Computed values

## TiCu2Al in P4mm, (110) surface, 4.1 Å film
GGA-PBEsol results
calculated electronic band gap: 0.0 eV

## W$_{2}$Mo$_{2}$Se$_{3}$Te$_{5}$ in Pm
PBE+D3(BJ) results
density of states within about 0.4 eV of the Fermi energy: 0.302 states/eV per atom